## bare W(110), Mo(CO)6 adsorbed on a full inhibitor layer of trimethoxy(phenyl)silane (bound by SiPh(OMe)3 → SiC9H13O3* + ½ H2; 1.3 per nm²), less one molecule per cell,, 1.48 nm² cell, gas at 10 Pa
transition-state theory on optB88-vdW//r2SCAN+rVV10 results
remark: not checked against measurements; the adsorbed molecule has taken so much charge that it has all but reacted; with estimated vibrations
base-10 logarithm of the equilibrium fractional coverage of the intact adsorbate at 250 °C, without reactions: 0.0

## clean molybdenum (110) surface, reaction Si(OH)(OtBu)3 → Si(OH)(OtBu)2* + OtBu* (Si(OH)(OtBu)3 = tris(tert-butoxy)(hydroxy)silane) at a full inhibitor layer of (dimethylamino)trimethylsilane (bound by SiMe3(NMe2) → SiC5H14N* + ½ H2; 2.0 per nm²), 10 Pa gas pressure, 1.54 nm² cell
transition-state theory on optB88-vdW//r2SCAN+rVV10 results
remark: not checked against measurements; a higher saddle may lie on the way; from a constrained structure, not a true saddle; the inhibitors move aside, over an unknown barrier; with estimated vibrations
log10 of the rate constant from the adsorbed state in s⁻¹ at 250 °C: -21.9